Within CCSD(T)//ωB97X-D3(BJ), gaseous PtOCl2 (name: dichlorooxoplatinum) (remark: not checked against measurements) is found to have an anion vertical electron detachment energy (VEDE) of 4.05 eV.